First-principles data

Within r2SCAN+rVV10, Na₃Sr₃SbAs₂ in P6̄2m, #189 is found to have a calculated E_g^dir (with SOC) of 1.25 eV. Nb₄ZnGaC₂ in P6̄m2, #187 was studied in DFT (r2SCAN), where its electronic density of states at the Fermi level N(E_F) equals 0.37 per eV per atom. CoAu₃(NH₃)₆(CN)₆·2H₂O in P1̄, #2 was studied in r2SCAN+rVV10, where its Co 3d orbital occupancy per atom equals 7.4, its occupied Co 3d band centre relative to the VBM equals -1.48 eV, its Au 5d orbital occupancy per atom equals 9.5, its occupied Au 5d band centre relative to the VBM equals -2.91 eV, its C 2p orbital occupancy per atom equals 2.6 and its occupied C 2p band centre relative to the VBM equals -4.03 eV. Na₂Cu₂ZrSe₄ in C2/m, #12 was studied in DFT (r2SCAN), where its imaginary part of the interband dielectric function at 3 eV equals 4.4 and its imaginary part of the interband dielectric function at 5 eV equals 9.0.